DFT results

Calculations on a single Ni atom adsorbed on Ru(0001) with RPBE (remark: the same calculation in r2SCAN+rVV10 missed its lab check on barriers) yield an Ed (hopping, easiest direction) of 0.233 eV. Calculations on an individual molybdenum adatom on a two-monolayer pseudomorphic cobalt film on Cu(100) with RPBE (remark: not checked against measurements; functionals disagree on its spin; the added element's arrangement is assumed) yield an Ed (hopping, easiest direction) of 0.575 eV and an Ea (exchange mechanism, adatom with surface atom) of 0.425 eV. Calculations on a single W atom adsorbed on a pseudomorphic Mo single layer on W(110) with RPBE (remark: not checked against measurements; the added element's arrangement is assumed) yield an Ed (hopping, easiest direction) of 0.713 eV.